Task: estimate the hybrid DFT (HSE06) result for W at a substitutional site (WSi) in c-silicon (charge state -1, S = 1/2, approximately D_2d symmetry).
Answer: summed spin population Σρ(Si) 0.11 electrons and summed spin population Σρ(W) 0.89 electrons